crystal  theory  remark  result
an adatom of H on free-standing monolayer 2H-WSe2  r²SCAN+rVV10  -  ground-state charge for electron chemical potential at midgap 0.00 e
Ni substitutional at the Se site of freestanding single-layer InSe  r²SCAN+rVV10  -  ground-state charge for electron chemical potential at midgap 0.00 e
free-standing 2H-phase MoTe$_2$ monolayer with one Te atom replaced by CN  dielectric-dependent range-separated hybrid r²SCAN  -  ground-state charge for electron chemical potential at midgap 1 e; highest accessible stable charge state q 1 e; most negative stable charge state -1 e
S on Ti's site in free-standing monolayer TiS3  r²SCAN+rVV10  -  ground-state charge for electron chemical potential at midgap 0.00 e
isolated N adatom on an unsupported 1T-SnS$_2$ monolayer  r²SCAN+rVV10  a further charge may be stable  ground-state charge for electron chemical potential at midgap 0.00 e
substrate-free 1L h-BN with one adsorbed B atom  r²SCAN+rVV10  -  ground-state charge for electron chemical potential at midgap 0.00 e
adatom of Au on free-standing monolayer WS2 (2H) under 2% biaxial compression  HSE06 hybrid DFT  -  ground-state charge for electron chemical potential at midgap 0.00 e; highest accessible stable charge state q 1 e; most negative stable charge state -1 e
interstitial Mo inside the layer of free-standing Janus 2H-MoSSe monolayer  rev-vdW-DF2  -  ground-state charge for electron chemical potential at midgap 0.00 e